Computed values

crystal & space group & case & theory & remark & result \\
\hline
w-Al0.83Sc0.17N:Lu with Lu at 16.7% of cation sites & - & stress-free, one quasi-random Al32Sc8Lu8N48 cell & r2SCAN meta-GGA & the same calculation in r2SCAN+rVV10 missed its lab check & k_t^2 16.4 % \\
a-InGaO (In:Ga = 1:1) & - & In atom (bonded to 4 O; to 5 O without the defect; 3.87 Å from the defect) at an O vacancy (charge 0; the missing O was bonded to 1 In and 2 Ga; nearest metals Ga at 1.5 Å, Ga at 1.6 Å, In at 2.3 Å, In at 3.5 Å and Ga at 3.6 Å) & r2SCAN meta-GGA & not checked against measurements; a learned potential made the glass; includes a lasting rearrangement of the glass; with the core hole its sign may differ & In 1s binding energy shift without final-state effects, relative to the In average in the defect-free film 0.28 eV; initial-state ΔBE(In 1s) vs. the same atom without the defect -0.06 eV \\
MnP-type NiSi with Sn substituted on Si sites at the (110) twin boundary & - & one solute atom per 0.68 nm² & RPBE & not checked against measurements; the fracture surfaces are metastable & ΔW_sep per solute atom (Rice-Wang), solute at the most stable site of either fracture surface, negative for embrittlement -1.57 eV \\
AlN(0001), with NH2 on three in four of the top Al atoms and NH3 on the rest & - & Hf(NO3)4 adsorbed, 1.00 nm² cell & ωB97M-V//r²SCAN+rVV10 & not checked against measurements; the adsorbed molecule has a nearly broken bond; the polar slab has an unscreened field & adsorption energy for molecular (undissociated) adsorption, negative if favorable -1.03 eV \\
alpha-Al2O3 & R-3c, #167 & Fe in an interstitial position, charge +1, spin 3/2, about Ci symmetry, nucleus: Al with 6 O at 1.84 to 2.03 Å and 1 Fe at 2.19 Å, 2.19 Å from the atom with the most spin, mean of 2 alike & r²SCAN on HSE06 geometries & the isotropic part lacks core polarization & isotropic ²⁷Al HFCC -23.9 MHz; axial hyperfine coupling constant b of ²⁷Al with A∥ = a + 2b 0.76 MHz \\
the gas-phase dissociative ionization e⁻ + TaO2(OH) → TaO(OH) + O⁺ + 2 e⁻ & - & - & PBE0-D3(BJ)//ωB97X-D3(BJ) & not checked against measurements & thermodynamic threshold (T = 0 K) 20.38 eV \\
a-HfO2 on a-SiO2 (model 2) & - & O atom (bonded to 3 Hf at 2.06 to 2.11 Å; 5.3 Å into the amorphous HfO2 from the interface) in a stack & HSE06 hybrid DFT & one small model of the interface & IAO partial charge on O in the ground state -0.80 e \\
alpha-quartz SiO2 & P3221, #154 & O vacancy neighboring P incorporated on the Si sublattice, net spin 0 μB at charge +3 and 1 μB at charge +2, in a metastable form at charge +3 & HISS & the pair isn't bound at some charges; an unsure charge correction & configuration coordinate displacement ΔQ for the +3/+2 transition 4.31 amu^½ Å; largest atomic displacement between the +3 and +2 charge states 0.57 Å \\